Task: estimate the r2SCAN+rVV10 result for Cs2NbI5Br (I4mm).
Answer: per-atom electron population of the occupied Br(4p) states 5.3 and mean energy of the filled bromine 4p states measured from the valence band edge -3.29 eV

Task: estimate the DFT-r2SCAN result for terbium calcium oxyborate (Cm).
Answer: per-atom electron population of the occupied Tb(5d) states 1.2, mean energy of the filled terbium 5d states measured from the valence band edge -2.32 eV, per-atom electron population of the occupied B(2p) states 1.1, mean energy of the filled boron 2p states measured from the valence band edge -4.13 eV, per-atom electron population of the occupied O(2p) states 5.1 and mean energy of the filled oxygen 2p states measured from the valence band edge -2.29 eV

Q: What does DFT-r2SCAN give for TiFeGe (titanium iron germanide) (I4/mmm)?
A: The per-atom electron population of the occupied Ge(4p) states is 3.3 and the centroid of the occupied Ge 4p PDOS (EF = 0) is -3.38 eV.

Task: estimate the r2SCAN+U result for MgCr3(SO4)6 (R3).
Answer: per-atom electron population of the occupied Cr(3d) states 4.0, mean energy of the filled chromium 3d states measured from the valence band edge -2.64 eV, per-atom electron population of the occupied S(3p) states 1.2, mean energy of the filled sulfur 3p states measured from the valence band edge -6.70 eV, per-atom electron population of the occupied O(2p) states 4.9 and mean energy of the filled oxygen 2p states measured from the valence band edge -3.45 eV

Task: estimate the DFT-r2SCAN result for the V-Ni-Pt compound VNiPt (Pmmn).
Answer: per-atom electron population of the occupied V(3d) states 3.9, centroid of the occupied V 3d PDOS (EF = 0) -2.25 eV, per-atom electron population of the occupied Ni(3d) states 8.8, centroid of the occupied Ni 3d PDOS (EF = 0) -2.12 eV, per-atom electron population of the occupied Pt(5d) states 8.9 and centroid of the occupied Pt 5d PDOS (EF = 0) -4.13 eV

Task: estimate the DFT-r2SCAN result for LaRh3In2 (P6/mmm).
Answer: per-atom electron population of the occupied In(5s) states 1.1, centroid of the occupied In 5s PDOS (EF = 0) -6.11 eV, per-atom electron population of the occupied In(5p) states 2.0 and centroid of the occupied In 5p PDOS (EF = 0) -3.04 eV

Q: What does DFT-r2SCAN give for TlAg(BF4)2 (R-3)?
A: The per-atom electron population of the occupied B(2p) states is 0.8, the mean energy of the filled boron 2p states measured from the valence band edge is -6.64 eV, the per-atom electron population of the occupied F(2p) states is 5.5 and the mean energy of the filled fluorine 2p states measured from the valence band edge is -4.45 eV.

Q: What does DFT-r2SCAN give for niobium dioxide (P2_1/c)?
A: The per-atom electron population of the occupied Nb(4d) states is 2.8, the mean energy of the filled niobium 4d states measured from the valence band edge is -4.97 eV, the per-atom electron population of the occupied O(2p) states is 4.8 and the mean energy of the filled oxygen 2p states measured from the valence band edge is -5.45 eV.

Task: estimate the DFT-r2SCAN result for ZnIn3Ga3Ge2 (zinc indium gallium germanide) (P-62m).
Answer: per-atom electron population of the occupied Ga(4s) states 1.4, centroid of the occupied Ga 4s PDOS (EF = 0) -5.33 eV, per-atom electron population of the occupied Ga(4p) states 2.0, centroid of the occupied Ga 4p PDOS (EF = 0) -4.16 eV, per-atom electron population of the occupied Ge(4s) states 1.5 and centroid of the occupied Ge 4s PDOS (EF = 0) -7.96 eV

Q: What does DFT-r2SCAN give for YbCo2Si2 (ytterbium cobalt silicide) (I4/mmm)?
A: The per-atom electron population of the occupied Yb(5d) states is 2.2, the centroid of the occupied Yb 5d PDOS (EF = 0) is -4.11 eV, the per-atom electron population of the occupied Yb(4f) states is 13.6, the centroid of the occupied Yb 4f PDOS (EF = 0) is -0.74 eV, the per-atom electron population of the occupied Co(3d) states is 8.0 and the centroid of the occupied Co 3d PDOS (EF = 0) is -2.09 eV.

Task: estimate the DFT-r2SCAN result for the Cr-Rh compound CrRh2 (I4/mmm).
Answer: per-atom electron population of the occupied Cr(3d) states 4.9, centroid of the occupied Cr 3d PDOS (EF = 0) -2.06 eV, per-atom electron population of the occupied Rh(4d) states 8.2 and centroid of the occupied Rh 4d PDOS (EF = 0) -2.85 eV

Q: What does DFT-r2SCAN give for the Y-Mg-Ni compound YMgNi10 (Pmmm)?
A: The per-atom electron population of the occupied Y(4d) states is 2.3, the centroid of the occupied Y 4d PDOS (EF = 0) is -2.84 eV, the per-atom electron population of the occupied Ni(3d) states is 8.9 and the centroid of the occupied Ni 3d PDOS (EF = 0) is -1.99 eV.

Task: estimate the DFT-r2SCAN result for Sc2CuGe2 (scandium copper germanide) (P4/mbm).
Answer: per-atom electron population of the occupied Ge(4p) states 3.2 and centroid of the occupied Ge 4p PDOS (EF = 0) -3.16 eV

Task: estimate the DFT-r2SCAN result for La5MgIr3O16 (lanthanum magnesium iridium oxide) (P-1).
Answer: per-atom electron population of the occupied La(5d) states 1.1, mean energy of the filled lanthanum 5d states measured from the valence band edge -3.84 eV, per-atom electron population of the occupied La(4f) states 0.2, mean energy of the filled lanthanum 4f states measured from the valence band edge -2.84 eV, per-atom electron population of the occupied Ir(5d) states 6.3 and mean energy of the filled iridium 5d states measured from the valence band edge -4.78 eV

Q: What does DFT-r2SCAN give for Sc4FeCo (P4/mmm)?
A: The per-atom electron population of the occupied Sc(3d) states is 1.9, the centroid of the occupied Sc 3d PDOS (EF = 0) is -1.44 eV, the per-atom electron population of the occupied Fe(3d) states is 6.9, the centroid of the occupied Fe 3d PDOS (EF = 0) is -1.81 eV, the per-atom electron population of the occupied Co(3d) states is 7.9 and the centroid of the occupied Co 3d PDOS (EF = 0) is -2.16 eV.

Q: What does DFT-r2SCAN give for Ir2PdAl3 (P4/mmm)?
A: The per-atom electron population of the occupied Ir(5d) states is 8.2, the centroid of the occupied Ir 5d PDOS (EF = 0) is -3.72 eV, the per-atom electron population of the occupied Pd(4d) states is 9.4, the centroid of the occupied Pd 4d PDOS (EF = 0) is -4.10 eV, the per-atom electron population of the occupied Al(3p) states is 2.1 and the centroid of the occupied Al 3p PDOS (EF = 0) is -5.03 eV.